Computed values

When SiH<sub>3</sub>I* on Cu(111) is calculated with rev-vdW-DF2, the smallest bond length between Si of the adsorbate and Cu of the surface is 2.32 Å, the smallest bond length between H of the adsorbate and Cu of the surface is 1.65 Å, the smallest bond length between I of the adsorbate and Cu of the surface is 2.80 Å, the max. Si-H bond length (adsorbate) is 1.69 Å and the silicon–iodine bond length in the adsorbate is 2.59 Å.